According to BEEF-vdW, B2 DyAl has a mean atomic volume of 24.1 Å³/atom.
According to HSE, the (11-20) surface of TaMoSi2C4 [P3m1] (4.7 Å film) has a calculated bandgap of 0.00 eV.
At the r²SCAN level, Pt substituting for Au (site 4 of 5) in MgAu14Al [P4/mmm] (1 in 28) shows a length of lattice vector a of 5.797 Å, a lattice constant c of 8.178 Å, an average of the 12 shortest interatomic distances from the doping site of 2.832 Å and a per-atom volume change ΔV/V0 of -0.453 %.
At the r²SCAN+rVV10 level, the (110) surface of MnRhNiGa [F-43m] (6.2 Å film) shows a net magnetic moment μ of 1.19 μB per atom.
At the TM level, the (10-10) facet of Pd2AuZn6 [P-62m] (19.1 Å film) (remark: doubtful: it includes the strain energy of another functional's geometry) shows a specific surface energy of 1.59 J/m^2.
According to PET-OMat-S (machine-learned potential), Fe8S4Te3Se [I4mm] (remark: doubtful: it includes the strain energy of another functional's geometry) has a ΔHf of -0.31 eV/atom.
At the rMS-RPBEl level, the (1 0 1) facet of CaCu4Zn4 [I4/m] (7.6 Å film) (remark: doubtful: it includes the strain energy of another functional's geometry) shows a specific surface energy of 1.10 J/m^2.
At the GGA-PBEsol level, the (0 1 0) facet of phosphorus(V) bromide [Pbcm] (8.8 Å film) shows an ionization energy of 6.25 eV.
At the r²SCAN level, the (0 0 1) facet of HfZrCuSi4 [Cmcm] (5.5 Å film) shows an average nearest-neighbor distance of 2.489 Å, a geometric slab thickness excluding atomic radii of 3.890 Å and a minimum nearest-neighbour distance of 2.293 Å.
According to PET-OMat-S (machine-learned potential), neutral aluminum on the gallium site (Al_Ga) in InGa2AlAs4 [C2/m] (32-atom cell, from the pure elements) has an energy of formation of -0.37 eV.
According to r²SCAN, neutral manganese on the chromium site (Mn_Cr) in CrMn2InN [Cmmm] (30-atom cell, from the pure elements) (remark: doubtful: the cell may not be fully relaxed) has an energy of formation of -0.29 eV.
At the HSE level, Pd7AuIn4 [Cm] (middle pair) (remark: doubtful: it includes the strain energy of another functional's geometry) shows a pairwise interaction energy ΔE_int (positive = repulsive) of 0.084 eV.